First-principles data

Within SevenNet-0 (machine-learned potential), YTaSe5S [Pm] (remark: doubtful: it includes the strain energy of another functional's geometry) is found to have a mixing energy relative to YTaS6 and YTaSe6 in the Pm structure of 11.26 meV atom⁻¹.